Compound  Space group  Case  Method  Remark  Result  measured
In6GaTe4Se3  Cm  chlorine substitutional on selenium (Cl_Se) (site 3 of 3), 1 of 9 replaced  HSE06  -  energy of substitution -0.2 eV  -
Sr2LaMg3Pd6Hg3  F222  -  r²SCAN  -  average distance from La to its 8 nearest neighbors 3.218 Å  -
Al2SnO5  Cmcm  vanadium substitutional on tin, 1 of 6 replaced  HSE06  -  theoretical HOMO-LUMO energy gap ΔEHL 3.141 eV; net magnetic moment of the simulation cell (spin only) 1 Bohr magnetons; largest local spin magnetic moment μ_spin 0.836 Bohr magnetons  -
HfCuZn  P-6m2  neutral copper-on-hafnium antisite (Cu_Hf), periodic cell with 36 atoms  r²SCAN+SOC  -  DOS within ~0.4 eV of EF 0.643 states/eV per atom  -
Cd7S2Te5  R3m  -  M08-SO  -  theoretical width of the largest electronic gap close to EF 2.443 eV; theoretical HOMO-LUMO energy gap ΔEHL 2.443 eV  -
Zr5AgSn3  P63/mcm  -  PBEsol  -  formation energy from the elements -0.6 eV per atom  -
V15Rh  Pm-3m  -  r²SCAN  -  length of lattice vector a 5.957 Å  -
akimotoite (MgSiO3)  R-3  C substituting for O, 1 in 42  r²SCAN  doubtful: the cell isn't fully relaxed  theoretical width of the largest electronic gap close to EF 2.722 eV; theoretical HOMO-LUMO energy gap ΔEHL 1.991 eV  undoped MgSiO3 (enstatite, Pbca): band gap 8.8 eV (300 K, normal-incidence specular reflectance)